Within r²SCAN, an In atom (with a share of the trapped electrons; neighbours O at 2.07, 2.20 and 2.41 Å; H at 2.19 Å; nearest metal Zn at 2.61 Å; 2.18 Å from the defect) at an O vacancy holding one H (charge -1; as H on metal; the missing O was bonded to 1 In, 1 Ga and 1 Zn; nearest metals Ga at 1.6 Å, In at 2.2 Å, Zn at 2.9 Å, In at 3.3 Å and In at 3.5 Å) in a-In–Ga–Zn–O with cation ratio In:Ga:Zn = 5:1:6 (remark: not checked against measurements; a learned potential made the glass; it may ionize in a larger cell; metals trap two of the electrons, and in HSE06 such forms are almost never as stable as charge +1; without the cell's charged background, about 0.2 eV higher per unit of positive charge; with the core hole its sign may differ) is found to have a ΔE_B(In 1s, initial state) with respect to the pristine-film In average of 0.16 eV and an initial-state ΔBE(In 1s) vs. the same atom without the defect of 0.30 eV.